r2SCAN run on triclinic HfBi₂SrS₄O₂ (space group P1) (remark: doubtful: two programs disagree under PBEsol) finished: excess enthalpy over a mechanical mixture of R3 SrBi₂HfO₆ and R3 SrBi₂HfS₆ = -20.45 meV per atom